r2SCAN run on Eu2BrF3 in P-3m1 (remark: the magnetic order is undecided) finished: maximum local moment m_max = 6.75 μB, net magnetization = 1.49 T, min(E_non-FM) − EFM = 0.0 meV per magnetic atom
r2SCAN run on tetragonal TlSr2NiO5 in No. 123 finished: maximum local moment m_max = 1.06 μB, net magnetization = 0.00 T, Fermi-level spin polarization magnitude = 0.0 %, min(E_non-FM) − EFM = -6 meV per magnetic atom
r2SCAN run on orthorhombic Cs2PtO3 in No. 71 finished: maximum local moment m_max = 0.60 μB, net magnetization = 0.00 T, Fermi-level spin polarization magnitude = 0.0 %, min(E_non-FM) − EFM = -7 meV per magnetic atom
r2SCAN run on Co3PdPtCu in C2 finished: maximum local moment m_max = 2.11 μB, net magnetization = 1.00 T, Fermi-level spin polarization magnitude = 59 %, min(E_non-FM) − EFM = 93.6 meV per magnetic atom
r2SCAN+rVV10 run on orthorhombic ordered Cs0.5Li0.5MnAs in No. 59 finished: maximum local moment m_max = 4.06 μB, net magnetization = 0.00 T, min(E_non-FM) − EFM = -259 meV per magnetic atom
r2SCAN run on orthorhombic Zr5ZnGa2 in No. 63 finished: maximum local moment m_max = 0.23 μB, net magnetization = 0.11 T, Fermi-level spin polarization magnitude = 4 %, min(E_non-FM) − EFM = 0.0 meV per magnetic atom
PBE run on Co2CrSi in Fm-3m finished: maximum local moment m_max = 1.94 μB, net magnetization = 1.04 T, Fermi-level spin polarization magnitude = 100 %, min(E_non-FM) − EFM = 89 meV per magnetic atom
r2SCAN+U run on tetragonal BaMoO3 in No. 123 finished: maximum local moment m_max = 1.04 μB, net magnetization = 0.00 T, min(E_non-FM) − EFM = -134 meV per magnetic atom
r2SCAN run on BaCu2O3 in Cmmm finished: maximum local moment m_max = 0.50 μB, net magnetization = 0.00 T, min(E_non-FM) − EFM = -99 meV per magnetic atom
r2SCAN+rVV10 run on PuOF2 in P63/mmc finished: maximum local moment m_max = 3.57 μB, net magnetization = 0.99 T, min(E_non-FM) − EFM = 2 meV per magnetic atom
r2SCAN+U run on rhombohedral BiFe(BO3)2 in No. 148 finished: maximum local moment m_max = 4.07 μB, net magnetization = 0.00 T, min(E_non-FM) − EFM = -9 meV per magnetic atom
r2SCAN run on tetragonal Fe6NiAs in No. 139 finished: maximum local moment m_max = 2.88 μB, net magnetization = 2.10 T, Fermi-level spin polarization magnitude = 55 %, min(E_non-FM) − EFM = 172.8 meV per magnetic atom